Computed values

| Crystal | Symmetry | System | Theory | Result | observed |
|---|---|---|---|---|---|
| Rb2SeCl4IBr | I4mm, #107 | +1.2% biaxial strain in the (110) plane | r²SCAN | lattice constant a 7.496 Å; lattice constant c 10.39 Å; density 3.405 g/cm³; mean distance to the nearest neighbour 2.762 Å; shortest distance from Se to its first shell of neighbours 2.422 Å; longest distance from Se to its first shell of neighbours 2.767 Å | - |
| Al2AsSb | P3m1, #156 | - | GGA-PBEsol | lattice constant a 4.176 Å; lattice constant c 6.889 Å; density 4.000 g/cm³; mean distance to the nearest neighbour 2.520 Å; shortest distance from Sb to its first shell of neighbours 2.613 Å; longest distance from Sb to its first shell of neighbours 2.668 Å | - |
| Al5As3Sb2 | Imm2, #44 | +3% biaxial strain in the (001) plane | r²SCAN | lattice constant a 4.282 Å; lattice constant b 21.47 Å; lattice constant c 5.682 Å; density 3.836 g/cm³; mean distance to the nearest neighbour 2.522 Å; shortest distance from Al to its first shell of neighbours 2.489 Å | - |
| scheelite-type LuVO4 | - | - | HSE | lattice constant a 4.970 Å; lattice constant c 11.05 Å; density 7.054 g/cm³; mean distance to the nearest neighbour 1.810 Å; shortest distance from V to its first shell of neighbours 1.710 Å; longest distance from V to its first shell of neighbours 1.710 Å | LuVO4 (zircon type, I41/amd): density 6.23 g/cm³ |
| CsKS | P42/mmc | - | HSE | lattice constant a 5.559 Å; lattice constant c 7.861 Å; density 2.790 g/cm³; mean distance to the nearest neighbour 3.404 Å | - |
| HfZrS4 | P2/m, #10 | - | HSE06+D3 | lattice constant a 6.303 Å; lattice constant b 3.639 Å; lattice constant c 12.31 Å; density 4.747 g/cm³; mean distance to the nearest neighbour 2.536 Å; β of the conventional cell 99.66 ° | - |
| gamma′-GaSe | - | at 3 GPa | HSE06+D3 | lattice constant a 3.709 Å; lattice constant c 23.11 Å; density 5.382 g/cm³; mean distance to the nearest neighbour 2.423 Å; shortest distance from Ga to its first shell of neighbours 2.413 Å; longest distance from Ga to its first shell of neighbours 2.434 Å | GaSe (hexagonal, layered) at ambient pressure: density 5.03 g/cm³ |
| AgTaO3 | R-3c, #167 | - | HSE | lattice constant a 5.531 Å; lattice constant c 13.76 Å; density 9.206 g/cm³; mean distance to the nearest neighbour 2.085 Å | AgTaO3 (perovskite type): density 9.244 g/cm³ (X-ray cell volume) |
| In5NP4 | R3m | +3% uniaxial strain along [0001] | r²SCAN | lattice constant a 4.027 Å; lattice constant c 51.26 Å; density 4.928 g/cm³; mean distance to the nearest neighbour 2.447 Å; shortest distance from In to its first shell of neighbours 2.191 Å; longest distance from In to its first shell of neighbours 2.601 Å | - |
| 4H-ZnS | - | +1% uniaxial strain along [11-20] | r²SCAN | lattice constant a 3.806 Å; lattice constant c 12.45 Å; density 4.116 g/cm³; mean distance to the nearest neighbour 2.334 Å; shortest distance from Zn to its first shell of neighbours 2.334 Å; longest distance from Zn to its first shell of neighbours 2.340 Å | unstrained ZnS (4H, P63mc): a = 3.814, c = 12.46 Å; unstrained ZnS (wurtzite, P63mc): density 4.09 g/cm³ (natural mineral) |
| In | I4/mmm | - | r²SCAN | lattice constant a 3.294 Å; lattice constant c 4.844 Å; density 7.255 g/cm³; mean distance to the nearest neighbour 3.294 Å; shortest distance from In to another atom 3.294 Å | a = 3.252, c = 4.946 Å (tetragonal, 299 K), density 7.31 g/cm³ (A6, 298 K) |
| Co4NiPtGa6 | I4/mmm | at 10 GPa | r²SCAN | lattice constant a 3.831 Å; lattice constant c 19.01 Å; density 10.80 g/cm³; mean distance to the nearest neighbour 2.455 Å; shortest distance from Ga to its first shell of neighbours 2.426 Å; longest distance from Ga to its first shell of neighbours 2.999 Å | - |